Relaxed structures from a DFT study of Cr on Ga's site at the Ga core of the Lomer edge dislocation in GaAs (F-43m)

They can include metastable forms and reference structures, such as a clean host or a free molecule. Learned potentials proposed many of the starting structures, and made any amorphous part.

The defect in the dipole's cell (As280CrGa279, net moment 3 μB), relaxed in r2SCAN:
560
Lattice="19.9079 -20.1493 -2.0116 19.9108 20.1493 1.9971 0 0 16.0337" pbc="T T T"
Ga 19.95 -18.005 -0.008
As 22.044 -16.568 -0.01
As 18.073 -16.513 -0.009
Ga 24.43 -12.284 -0.011
Ga 20.437 -12.249 -0.009
Ga 16.539 -12.135 -0.01
Ga 12.629 -11.974 -0.007
As 26.51 -10.885 -0.011
As 18.529 -10.753 -0.008
As 22.451 -10.812 -0.01
As 10.615 -10.667 -0.008
As 14.632 -10.668 -0.013
Ga 8.656 -6.646 0.018
Ga 12.579 -6.648 0.018
Ga 16.494 -6.562 -0.003
Ga 20.363 -6.474 -0.009
Ga 24.375 -6.468 -0.01
Ga 28.467 -6.379 -0.011
Ga 32.583 -6.379 -0.012
As 6.731 -5.221 0.002
As 14.501 -5.222 0.001
As 18.35 -5.036 -0.007
As 22.314 -5.027 -0.009
As 26.355 -4.976 -0.01
As 34.696 -4.976 -0.012
As 30.525 -4.856 -0.011
Ga 9.404 -1.268 0.002
Ga 11.829 -1.269 0.002
Ga 5.559 -0.825 0
Ga 15.671 -0.824 -0.004
Ga 1.544 -0.744 -0.001
Ga 19.687 -0.744 -0.008
Ga 23.725 -0.699 -0.009
Ga 37.326 -0.699 -0.014
Ga 27.817 -0.622 -0.01
Ga 33.234 -0.621 -0.012
As 10.618 -5.294 0.148
As 19.553 -19.404 1.997
Ga 18.289 -15.095 1.994
Ga 22.256 -15.143 1.994
As 20.327 -13.673 1.995
As 24.345 -13.739 1.992
As 16.474 -13.517 1.993
Ga 18.529 -9.361 1.998
Ga 22.453 -9.367 1.995
Ga 26.499 -9.395 1.993
Ga 10.615 -9.334 2.002
Ga 14.627 -9.335 1.999
As 8.607 -8.02 2.003
As 12.624 -8.021 2.002
As 16.577 -7.933 1.999
As 20.469 -7.899 1.996
As 24.463 -7.929 1.994
As 28.511 -7.876 1.993
Ga 6.846 -3.862 2.007
Ga 14.386 -3.862 2.006
Ga 18.159 -3.625 1.998
Ga 22.129 -3.596 1.996
Ga 26.22 -3.52 1.994
Ga 34.831 -3.52 1.992
Ga 30.526 -3.361 1.993
As 8.786 -2.501 2.024
As 12.446 -2.502 2.025
As 5.121 -2.214 2.005
As 16.11 -2.213 2
As 20.048 -2.148 1.997
As 24.057 -2.118 1.995
As 36.993 -2.118 1.99
As 28.223 -2.024 1.994
As 32.828 -2.024 1.992
Ga 8.185 1.901 1.996
Ga 13.046 1.901 1.993
Ga 4.054 2.095 2.002
Ga 17.178 2.096 1.995
Ga 21.19 2.144 1.995
Ga 25.129 2.205 1.995
Ga 35.923 2.205 1.99
Ga 28.792 2.681 1.993
Ga 32.259 2.68 1.992
As 10.615 3.103 1.998
As 6.242 3.462 1.997
As 14.989 3.462 1.995
As 19.096 3.582 1.996
As 23.067 3.635 1.995
As 26.769 3.931 1.993
As 34.282 3.932 1.991
As 30.526 4.277 1.992
Ga 8.6 7.717 1.999
Ga 12.634 7.717 1.998
Ga 16.711 7.865 1.997
Ga 20.705 7.9 1.996
Ga 24.602 8.014 1.991
Ga 28.513 8.175 1.992
As 10.617 9.242 2
As 14.631 9.264 1.998
As 18.69 9.336 1.997
As 22.612 9.397 1.994
As 26.509 9.481 1.987
Ga 24.65 13.587 1.998
Ga 16.768 13.68 1.998
Ga 20.779 13.675 1.996
As 18.828 15.122 1.997
As 22.792 15.113 1.997
Ga 10.616 -4.003 2.134
Ga 19.948 -18.003 4
As 22.041 -16.564 4
As 18.071 -16.51 3.999
Ga 20.44 -12.251 4
Ga 24.432 -12.286 3.999
Ga 16.547 -12.146 4.001
Ga 12.631 -11.981 4.003
As 26.511 -10.885 3.998
As 18.532 -10.756 4.001
As 22.454 -10.814 3.999
As 10.615 -10.678 4.005
As 14.64 -10.684 4.001
Ga 8.624 -6.684 4.011
Ga 12.607 -6.683 4.009
Ga 16.499 -6.566 4.004
Ga 20.367 -6.476 4.001
Ga 24.377 -6.469 3.999
Ga 28.468 -6.379 3.998
Ga 32.583 -6.379 3.997
As 6.726 -5.224 4.009
As 14.505 -5.225 4.007
As 18.355 -5.038 4.002
As 22.318 -5.028 4
As 26.356 -4.976 3.998
As 34.694 -4.976 3.996
As 30.525 -4.855 3.997
Ga 9.397 -1.214 4.016
Ga 11.835 -1.214 4.017
Ga 5.551 -0.821 4.008
Ga 15.68 -0.82 4.003
Ga 1.539 -0.742 4.008
Ga 19.692 -0.742 4.001
Ga 23.728 -0.699 3.999
Ga 37.323 -0.699 3.995
Ga 27.818 -0.621 3.998
Ga 33.233 -0.621 3.996
As 7.741 0.542 4.011
As 13.489 0.542 4.008
As 3.675 0.696 4.008
As 17.556 0.696 4.001
As 21.586 0.745 4
As 25.622 0.816 4
As 35.429 0.817 3.994
As 29.282 1.343 3.998
As 31.769 1.343 3.996
Ga 10.616 4.633 4.002
Ga 6.402 4.909 4.001
Ga 14.831 4.909 3.998
Ga 18.885 5.007 4
Ga 22.852 5.054 3.997
Ga 26.68 5.306 3.997
Ga 34.372 5.307 3.994
Ga 30.526 5.578 3.995
As 8.581 6.213 4.003
As 12.651 6.212 4.002
As 16.795 6.41 4
As 20.814 6.475 4
As 24.666 6.632 3.994
As 28.516 6.838 3.995
As 32.535 6.839 3.993
Ga 10.617 10.746 4.004
Ga 14.643 10.754 4.003
Ga 18.689 10.781 4.002
Ga 22.613 10.789 4
Ga 26.515 10.815 3.998
As 16.679 12.219 4.003
As 20.672 12.25 4
As 24.565 12.216 4
As 12.631 12.273 4.004
Ga 22.983 16.525 4.002
Ga 19.014 16.553 4.002
As 21.094 18.001 4.001
As 10.615 -5.388 4.061
As 19.553 -19.403 6.005
Ga 18.291 -15.097 6.006
Ga 22.257 -15.143 6.006
As 20.328 -13.674 6.005
As 24.346 -13.738 6.005
As 16.477 -13.52 6.007
Ga 18.532 -9.363 6.006
Ga 22.455 -9.368 6.003
Ga 26.5 -9.395 6.003
Ga 10.615 -9.336 6.009
Ga 14.633 -9.343 6.007
As 8.599 -8.031 6.009
As 12.631 -8.031 6.008
As 16.58 -7.936 6.007
As 20.471 -7.901 6.005
As 24.464 -7.93 6.003
As 28.511 -7.877 6.002
Ga 10.615 -4.017 6.008
Ga 6.847 -3.859 6.009
Ga 14.385 -3.859 6.008
Ga 18.16 -3.625 6.005
Ga 22.13 -3.596 6.004
Ga 26.221 -3.52 6.002
Ga 34.83 -3.52 6
Ga 30.526 -3.361 6.001
As 8.791 -2.503 6.008
As 12.44 -2.505 6.009
As 5.12 -2.213 6.011
As 16.111 -2.213 6.006
As 20.049 -2.148 6.005
As 24.058 -2.118 6.004
As 36.992 -2.118 5.999
As 28.223 -2.023 6.002
As 32.828 -2.023 6.001
Ga 8.178 1.925 6.01
Ga 13.054 1.925 6.007
Ga 4.051 2.1 6.012
Ga 17.181 2.1 6.005
Ga 21.193 2.146 6.004
Ga 25.129 2.206 6.003
Ga 35.922 2.206 5.998
Ga 28.792 2.682 6.001
Ga 32.259 2.682 6
As 10.616 3.111 6.009
As 6.234 3.475 6.01
As 14.998 3.475 6.007
As 19.099 3.585 6.005
As 23.069 3.638 6.003
As 26.77 3.933 6.001
As 34.281 3.933 5.999
As 30.526 4.278 6
Ga 8.6 7.716 6.009
Ga 12.633 7.716 6.008
Ga 16.709 7.862 6.007
Ga 20.702 7.897 6.005
Ga 24.594 8.004 6.001
Ga 28.51 8.168 6.002
As 10.617 9.241 6.008
As 14.63 9.264 6.007
As 18.688 9.334 6.006
As 22.609 9.394 6.003
As 26.501 9.466 6.001
Ga 24.644 13.584 6.005
Ga 16.765 13.68 6.007
Ga 20.774 13.673 6.006
As 18.824 15.121 6.006
As 22.786 15.111 6.005
Ga 19.949 -18.004 8.011
As 22.044 -16.567 8.01
As 18.073 -16.512 8.011
Ga 20.44 -12.251 8.01
Ga 24.431 -12.284 8.009
Ga 16.546 -12.145 8.013
Ga 12.631 -11.981 8.012
As 26.511 -10.885 8.008
As 18.532 -10.755 8.011
As 22.453 -10.813 8.009
As 10.615 -10.678 8.013
As 14.639 -10.683 8.014
Ga 8.623 -6.684 8.008
Ga 12.607 -6.683 8.007
Ga 16.498 -6.565 8.009
Ga 20.367 -6.476 8.008
Ga 24.377 -6.469 8.007
Ga 28.468 -6.379 8.006
Ga 32.582 -6.379 8.005
As 10.615 -5.388 7.956
As 6.726 -5.224 8.01
As 14.505 -5.225 8.008
As 18.355 -5.038 8.009
As 22.318 -5.028 8.008
As 26.356 -4.976 8.007
As 34.694 -4.976 8.005
As 30.525 -4.855 8.006
Ga 9.397 -1.213 8
Ga 11.834 -1.214 8.001
Ga 5.55 -0.82 8.014
Ga 15.68 -0.82 8.009
Ga 1.539 -0.742 8.016
Ga 19.692 -0.741 8.009
Ga 23.728 -0.698 8.008
Ga 37.323 -0.698 8.003
Ga 27.819 -0.62 8.007
Ga 33.232 -0.62 8.005
As 7.741 0.542 8.009
As 13.489 0.542 8.007
As 3.675 0.696 8.016
As 17.556 0.696 8.009
As 21.587 0.746 8.009
As 25.623 0.818 8.008
As 35.429 0.819 8.003
As 29.282 1.344 8.006
As 31.769 1.345 8.005
Ga 10.616 4.633 8.015
Ga 6.402 4.909 8.019
Ga 14.83 4.908 8.016
Ga 18.884 5.006 8.011
Ga 22.85 5.051 8.009
Ga 26.679 5.304 8.007
Ga 34.373 5.304 8.005
Ga 30.526 5.576 8.006
As 8.581 6.213 8.015
As 12.651 6.213 8.014
As 16.794 6.41 8.014
As 20.813 6.475 8.01
As 24.664 6.629 8.007
As 28.515 6.835 8.007
As 32.536 6.835 8.005
Ga 10.617 10.746 8.013
Ga 14.642 10.754 8.012
Ga 18.687 10.78 8.011
Ga 22.61 10.787 8.008
Ga 26.508 10.806 8.007
As 16.678 12.219 8.011
As 20.67 12.248 8.009
As 24.562 12.213 8.007
As 12.63 12.273 8.012
Ga 22.982 16.524 8.009
Ga 19.012 16.553 8.01
As 21.093 18.001 8.009
Ga 10.615 -4.002 9.883
As 19.557 -19.406 10.015
Ga 18.29 -15.094 10.016
Ga 22.257 -15.143 10.014
As 20.328 -13.673 10.014
As 24.346 -13.739 10.013
As 16.474 -13.517 10.02
Ga 18.528 -9.36 10.014
Ga 22.452 -9.366 10.013
Ga 26.499 -9.394 10.011
Ga 10.615 -9.334 10.015
Ga 14.626 -9.334 10.016
As 8.606 -8.021 10.015
As 12.623 -8.019 10.014
As 16.576 -7.933 10.014
As 20.468 -7.898 10.014
As 24.462 -7.929 10.012
As 28.511 -7.876 10.011
Ga 6.845 -3.862 10.011
Ga 14.386 -3.862 10.01
Ga 18.159 -3.624 10.012
Ga 22.128 -3.596 10.012
Ga 26.22 -3.52 10.011
Ga 34.831 -3.52 10.009
Ga 30.526 -3.361 10.01
As 8.785 -2.5 9.992
As 12.445 -2.502 9.993
As 5.12 -2.213 10.017
As 16.11 -2.213 10.012
As 20.047 -2.148 10.013
As 24.057 -2.118 10.012
As 36.992 -2.118 10.007
As 28.222 -2.023 10.011
As 32.828 -2.023 10.009
Ga 8.185 1.901 10.024
Ga 13.046 1.901 10.022
Ga 4.054 2.096 10.022
Ga 17.178 2.096 10.016
Ga 21.191 2.145 10.014
Ga 25.128 2.205 10.013
Ga 35.923 2.206 10.008
Ga 28.792 2.682 10.011
Ga 32.259 2.682 10.01
As 10.616 3.103 10.019
As 6.242 3.462 10.023
As 14.989 3.461 10.02
As 19.096 3.582 10.016
As 23.068 3.637 10.015
As 26.769 3.932 10.012
As 34.282 3.933 10.01
As 30.526 4.278 10.011
Ga 8.6 7.717 10.019
Ga 12.633 7.717 10.018
Ga 16.71 7.864 10.017
Ga 20.702 7.898 10.014
Ga 24.594 8.004 10.013
Ga 28.51 8.168 10.011
As 10.617 9.242 10.018
As 14.63 9.264 10.017
As 18.688 9.336 10.016
As 22.609 9.394 10.013
As 26.501 9.465 10.014
Ga 24.643 13.584 10.01
Ga 16.765 13.68 10.016
Ga 20.774 13.673 10.014
As 18.824 15.122 10.014
As 22.786 15.111 10.013
As 10.612 -5.293 11.87
Ga 19.95 -18.004 12.018
As 22.044 -16.568 12.017
As 18.073 -16.513 12.019
Ga 24.43 -12.284 12.016
Ga 20.437 -12.249 12.018
Ga 16.539 -12.135 12.023
Ga 12.629 -11.974 12.022
As 26.51 -10.885 12.015
As 18.529 -10.753 12.019
As 22.451 -10.813 12.016
As 10.615 -10.667 12.025
As 14.632 -10.668 12.027
Ga 8.652 -6.648 11.999
Ga 12.575 -6.645 11.999
Ga 16.492 -6.562 12.017
Ga 20.362 -6.473 12.018
Ga 24.375 -6.468 12.016
Ga 28.467 -6.378 12.015
Ga 32.583 -6.379 12.014
As 6.729 -5.221 12.017
As 14.5 -5.221 12.015
As 18.348 -5.035 12.018
As 22.314 -5.026 12.017
As 26.354 -4.975 12.015
As 34.695 -4.976 12.013
As 30.525 -4.855 12.013
Ga 9.403 -1.267 12.014
Ga 11.827 -1.27 12.016
Ga 5.559 -0.824 12.022
Ga 15.671 -0.824 12.017
Ga 1.544 -0.744 12.025
Ga 19.687 -0.743 12.018
Ga 23.725 -0.699 12.017
Ga 37.326 -0.699 12.012
Ga 27.817 -0.621 12.015
Ga 33.234 -0.621 12.013
As 7.755 0.508 12.027
As 13.474 0.507 12.025
As 3.68 0.69 12.026
As 17.55 0.69 12.019
As 21.583 0.743 12.018
As 25.621 0.816 12.017
As 35.431 0.817 12.012
As 29.282 1.343 12.015
As 31.769 1.343 12.014
Ga 10.616 4.629 12.023
Ga 6.403 4.907 12.025
Ga 14.83 4.906 12.022
Ga 18.884 5.006 12.019
Ga 22.852 5.054 12.02
Ga 26.68 5.306 12.017
Ga 34.372 5.307 12.015
Ga 30.526 5.578 12.016
As 8.582 6.211 12.023
As 12.651 6.211 12.021
As 16.794 6.409 12.021
As 20.813 6.475 12.019
As 24.666 6.632 12.021
As 28.516 6.838 12.018
As 32.535 6.838 12.016
Ga 10.617 10.747 12.022
Ga 14.643 10.755 12.021
Ga 18.689 10.782 12.02
Ga 22.613 10.789 12.016
Ga 26.514 10.814 12.016
As 16.679 12.22 12.02
As 24.565 12.216 12.015
As 12.631 12.273 12.021
As 20.673 12.25 12.019
Ga 22.983 16.525 12.016
Ga 19.014 16.554 12.018
As 21.094 18.002 12.017
As 19.556 -19.407 14.021
Ga 18.29 -15.095 14.022
Ga 22.257 -15.143 14.02
As 20.328 -13.673 14.021
As 24.346 -13.74 14.019
As 16.474 -13.518 14.023
Ga 18.524 -9.358 14.023
Ga 22.451 -9.366 14.02
Ga 26.498 -9.394 14.019
Ga 10.615 -9.315 14.025
Ga 14.606 -9.305 14.023
As 8.625 -7.974 14.026
As 12.605 -7.973 14.024
As 16.573 -7.927 14.023
As 20.466 -7.899 14.021
As 24.461 -7.929 14.019
As 28.51 -7.876 14.018
Cr 10.613 -4.279 14.026
Ga 6.899 -3.869 14.026
Ga 14.332 -3.869 14.025
Ga 18.129 -3.625 14.022
Ga 22.116 -3.595 14.021
Ga 26.216 -3.52 14.019
Ga 34.835 -3.521 14.017
Ga 30.526 -3.363 14.018
As 8.915 -2.598 14.024
As 12.315 -2.601 14.027
As 5.167 -2.22 14.028
As 16.063 -2.219 14.023
As 20.026 -2.152 14.022
As 24.049 -2.119 14.021
As 37.001 -2.119 14.016
As 28.22 -2.024 14.019
As 32.83 -2.025 14.017
Ga 8.184 1.897 14.027
Ga 13.048 1.897 14.024
Ga 4.055 2.095 14.029
Ga 17.177 2.096 14.022
Ga 21.19 2.145 14.022
Ga 25.128 2.205 14.021
Ga 35.923 2.206 14.016
Ga 28.792 2.681 14.019
Ga 32.259 2.68 14.018
As 10.616 3.099 14.025
As 6.243 3.46 14.027
As 14.988 3.459 14.024
As 19.096 3.582 14.023
As 23.067 3.635 14.022
As 26.769 3.932 14.02
As 34.282 3.932 14.018
As 30.526 4.277 14.019
Ga 8.6 7.717 14.026
Ga 12.633 7.717 14.025
Ga 16.711 7.864 14.024
Ga 20.705 7.9 14.022
Ga 24.602 8.014 14.024
Ga 28.513 8.175 14.021
As 10.617 9.242 14.025
As 14.631 9.264 14.024
As 18.69 9.336 14.024
As 22.612 9.397 14.021
As 26.509 9.481 14.027
Ga 24.649 13.588 14.017
Ga 16.768 13.681 14.024
Ga 20.778 13.675 14.023
As 18.827 15.123 14.023
As 22.791 15.114 14.021
As 7.756 0.507 16.026
As 13.474 0.508 16.024
As 3.68 0.69 16.032
As 17.55 0.69 16.025
As 21.583 0.742 16.025
As 25.621 0.815 16.025
As 35.431 0.816 16.019
As 29.282 1.342 16.023
As 31.769 1.342 16.022
Ga 10.616 4.629 16.028
Ga 6.403 4.907 16.029
Ga 14.83 4.906 16.026
Ga 18.884 5.007 16.026
Ga 22.851 5.053 16.025
Ga 26.68 5.306 16.023
Ga 34.371 5.306 16.021
Ga 30.526 5.578 16.022
As 8.581 6.211 16.029
As 12.651 6.211 16.028
As 16.794 6.409 16.027
As 20.813 6.475 16.026
As 24.666 6.631 16.024
As 28.517 6.837 16.023
As 32.535 6.838 16.022
Ga 10.617 10.747 16.029
Ga 14.644 10.755 16.028
Ga 18.691 10.782 16.027
Ga 22.618 10.792 16.025
Ga 26.535 10.844 16.024
As 16.68 12.22 16.028
As 24.569 12.223 16.024
As 12.631 12.273 16.029
As 20.675 12.25 16.026
Ga 23.012 16.523 16.026
Ga 19.025 16.554 16.027
As 21.116 17.997 16.026
